Within PBEsol ΔSCF on r2SCAN+rVV10 geometries, a surface Hf atom (bonded to 7 O; 2.0 Å below the adsorbate-free surface's top heavy atom) beside intact adsorbed Hf(NEtMe)4 on hydroxylated monoclinic HfO2(-111), with 2.3 terminal OH, 2.3 bridging OH and 2.3 H2O per nm² (coverage 0.76 per nm²) (remark: its lab check passed, but had no case like this; its calibration, in a metal, may not carry over; at best metastable, as a reacted form is lower; a bond of the surface opens; less sure for a transition metal in a compound) is found to have an E$_{B}$(Hf 4f7/2) (adsorbate-free surface E$_{vac}$ = 0, calibrated to one experimental line) of 20.71 eV.